formula & space group & case & method & remark & result \\
\hline
Au$_2$AgSn & #187 & under biaxial strain of +1.6% in the (0001) plane & BLYP & - & calculated band gap 0.0 eV \\
GeSi7C7Sn & P3m1 & +1% uniaxial strain along [0001], other dimensions held & r2SCAN meta-GGA & - & DOS near E$_F$ (about ±0.4 eV) 0.129 states/eV per atom \\
Ga4Te2SeS & P3m1 & -1.2% biaxial strain in the (0001) plane & DFT-LDA & - & volume per atom 25 Å3/atom \\
In2PSb & P-4m2 & on the lattice of In2AsSb & PET-MAD-S 1.6 (machine-learned potential) & - & lowest zone-centre optic mode frequency (negative when imaginary) 43.05 cm^-1 \\
CaMnFeBi$_2$ & #119 & - & PET-OMat-S (machine-learned potential) & - & formation energy 0.0 eV/atom \\
Al$_3$B$_4$N$_6$P & #44 & - & MACE-MPA-0 (machine-learned potential) & - & volume per atom 9 Å3/atom \\
marcasite-type nickel diantimonide & - & under biaxial strain of +0.8% in the (010) plane & DFT (PBEsol) & - & DOS near E$_F$ (about ±0.2 eV) 0.412 states/eV per atom; elastic strain energy 1.588 meV per atom; average of the two in-plane principal stresses (tension taken as positive) 1.545 GPa \\
HfTi$_2$MoSi$_4$ & #25 & - & MACE-MPA-0 (machine-learned potential) & - & volume per atom 15 Å3/atom \\
Sr$_2$CoAg & #123 & - & PET-OMat-S (machine-learned potential) & - & volume per atom 27 Å3/atom \\
MnCuAlSn & P4mm & +3.6% biaxial strain in the (001) plane & DFT (PBEsol) & - & magnetic moment per atom 0.0 μB/atom \\
Ru$_6$CN$_2$ & #149 & - & r2SCAN meta-GGA & - & calculated band gap 0.0 eV \\
ordered Ca$_{0.5}$Sr$_{0.5}$HfO$_3$ & #25 & - & DFT (PBE) & - & effective mass of electrons 0.65 mₑ \\
AgInSSe & #160 & - & DFT-LDA & - & DOS near E$_F$ (about ±0.2 eV) 0.283 states/eV per atom; mean Fermi velocity ⟨v$_F$⟩ 4.142 10⁵ m/s \\
ZrS (zirconium monosulfide) & #194 & - & r2SCAN meta-GGA & doubtful & mean Fermi velocity ⟨v$_F$⟩ 3.738 10⁵ m/s \\
ordered Al$_{0.5}$InGa$_{0.5}$O$_3$ & #146 & - & DFT-LDA & - & hole conductivity effective mass (directional harmonic mean) 1.874 mₑ \\
BaPbTi$_2$O$_6$ & #225 & - & B3LYP & - & calculated min. direct gap 3.710 eV \\